{"compound": "SrGeTeO6", "space_group": "#163", "method": "r2SCAN", "me* in the ab plane [mₑ]": 0.43, "effective electron mass in the c direction [mₑ]": 0.68}
{"compound": "Nb2TiO7", "space_group": "#8", "method": "r2SCAN", "electron effective mass along the b axis [mₑ]": 0.47, "effective electron mass at 8° to the c direction [mₑ]": 1.2, "electron effective mass m* along a direction tilted 8° from the reciprocal axis a* [mₑ]": 2.9}
{"compound": "RhMgLiF6", "space_group": "#102", "method": "r2SCAN", "me* in the ab plane [mₑ]": 2.0}
{"compound": "CoRaO3", "space_group": "#194", "method": "r2SCAN+U", "effective electron mass in the c direction [mₑ]": 11}
{"compound": "Pa2K2Te5", "space_group": "#64", "method": "r2SCAN+rVV10", "electron effective mass along the b axis [mₑ]": 0.83, "effective electron mass in the c direction [mₑ]": 1.6, "electron effective mass along the a axis [mₑ]": 23}
{"compound": "C9H18CoN3OS2", "space_group": "#2", "method": "r2SCAN+rVV10", "electron effective mass along the a axis [mₑ]": 6.7}
{"compound": "C15H15BF4N2", "space_group": "#4", "method": "r2SCAN+rVV10", "electron effective mass along the b axis [mₑ]": 4.0, "electron effective mass along the a axis [mₑ]": 4.6}
{"compound": "NaGdCu2F8", "space_group": "I422", "method": "r2SCAN", "me* in the ab plane [mₑ]": 5.8, "effective electron mass in the c direction [mₑ]": 2.1}
{"compound": "NpLi7S6", "space_group": "#146", "method": "r2SCAN", "me* in the ab plane [mₑ]": 4.7, "effective electron mass in the c direction [mₑ]": 11}
{"compound": "Ag3TeF7", "space_group": "#36", "method": "r2SCAN", "effective electron mass in the c direction [mₑ]": 0.94, "electron effective mass along the b axis [mₑ]": 2.2, "electron effective mass along the a axis [mₑ]": 4.4}
{"compound": "C7H13N5", "space_group": "#2", "method": "r2SCAN+rVV10", "electron effective mass along a direction 7° from [100] [mₑ]": 4.1, "me* at 17° from [111] [mₑ]": 14, "me* at 15° from [01−1] [mₑ]": 26}
{"compound": "PdCa2F6", "space_group": "#64", "method": "r2SCAN", "electron effective mass along the a axis [mₑ]": 27}
{"compound": "Tl2RbHCl4", "space_group": "#42", "method": "r2SCAN+rVV10", "electron effective mass along the a axis [mₑ]": 0.29, "effective electron mass in the c direction [mₑ]": 0.40, "electron effective mass along the b axis [mₑ]": 4.2}
{"compound": "KSbSeS", "space_group": "#5", "method": "r2SCAN+rVV10", "electron effective mass along a direction 6° from [100] [mₑ]": 0.35, "electron effective mass along the b axis [mₑ]": 0.37, "me* at 6° from the ab-plane normal [mₑ]": 4.3}
{"compound": "CrH2Cl6", "space_group": "C2/c", "method": "r2SCAN+U+rVV10", "electron effective mass along the b axis [mₑ]": 8.6, "me* at 29° from [101] [mₑ]": 13, "me* at 9° from [10−1] [mₑ]": 18}
{"compound": "ScHfV2O6", "space_group": "P1", "method": "r2SCAN+U", "effective electron mass at 12° to the c direction [mₑ]": 44}
{"compound": "Cs3RbCd2Cl8", "space_group": "P-3m1", "method": "r2SCAN+rVV10", "me* in the ab plane [mₑ]": 0.50, "effective electron mass in the c direction [mₑ]": 0.47}
{"compound": "K3Ir(CN)6", "space_group": "Pbcn", "method": "r2SCAN", "electron effective mass along the b axis [mₑ]": 1.9, "effective electron mass in the c direction [mₑ]": 3.5, "electron effective mass along the a axis [mₑ]": 4.0}
{"compound": "gamma-SeO2", "method": "r2SCAN+rVV10", "electron effective mass along the a axis [mₑ]": 0.46, "electron effective mass along the b axis [mₑ]": 1.4, "effective electron mass in the c direction [mₑ]": 7.4}
{"compound": "YRbTe2", "space_group": "#194", "method": "r2SCAN+rVV10", "me* in the ab plane [mₑ]": 0.47, "effective electron mass in the c direction [mₑ]": 0.68}
{"compound": "TmSrCsBr6", "space_group": "#149", "method": "r2SCAN+rVV10", "me* in the ab plane [mₑ]": 4.1, "effective electron mass in the c direction [mₑ]": 3.0}
{"compound": "La3NBr6", "space_group": "Pbca", "method": "r2SCAN+rVV10", "electron effective mass along the b axis [mₑ]": 10, "electron effective mass along the a axis [mₑ]": 12, "effective electron mass in the c direction [mₑ]": 30}
{"compound": "Cs2RbGe2Cl7", "space_group": "C2/m", "method": "r2SCAN+rVV10", "electron effective mass along the a axis [mₑ]": 0.31, "electron effective mass along the b axis [mₑ]": 0.34, "effective electron mass along c* [mₑ]": 9.8}
{"compound": "SnPb2BaBr8", "space_group": "#10", "method": "r2SCAN+rVV10", "electron effective mass along the b axis [mₑ]": 0.34, "effective electron mass at 11° to the c direction [mₑ]": 0.76, "electron effective mass m* along a direction tilted 11° from the reciprocal axis a* [mₑ]": 2.8}
{"compound": "ScP3O9", "space_group": "#9", "method": "r2SCAN", "effective electron mass in the c direction [mₑ]": 9.8, "electron effective mass along the b axis [mₑ]": 25, "electron effective mass perpendicular to the bc plane [mₑ]": 27}
{"compound": "Al4EuBaO8", "space_group": "#44", "method": "r2SCAN", "electron effective mass along the b axis [mₑ]": 0.46, "effective electron mass in the c direction [mₑ]": 0.47, "electron effective mass along the a axis [mₑ]": 0.51}
{"compound": "GdCu2O4", "space_group": "C2/c", "method": "r2SCAN", "effective electron mass at 17° to the c direction [mₑ]": 0.72, "electron effective mass along the b axis [mₑ]": 0.88, "electron effective mass m* along a direction tilted 17° from the reciprocal axis a* [mₑ]": 8.3}
{"compound": "NaLaMgTeO6", "space_group": "P21/m", "method": "r2SCAN", "electron effective mass along the b axis [mₑ]": 0.48, "me* at 7° from [101] [mₑ]": 0.58, "me* at 26° from [10−1] [mₑ]": 0.60}
{"compound": "ScBaHS2", "space_group": "#123", "method": "r2SCAN", "me* in the ab plane [mₑ]": 0.44, "effective electron mass in the c direction [mₑ]": 0.89}
{"compound": "Tl2HI2", "space_group": "#12", "method": "r2SCAN+rVV10", "me* at 6° from [101] [mₑ]": 0.35, "electron effective mass along the b axis [mₑ]": 0.39, "me* at 21° from [10−1] [mₑ]": 1.3}
{"compound": "Pu2InNaCl8", "space_group": "#10", "method": "r2SCAN+rVV10", "electron effective mass along the b axis [mₑ]": 33}
{"compound": "Rb2PdBr2Cl2", "space_group": "Cmmm", "method": "r2SCAN+rVV10", "electron effective mass along the a axis [mₑ]": 0.56, "electron effective mass along the b axis [mₑ]": 0.80, "effective electron mass in the c direction [mₑ]": 10}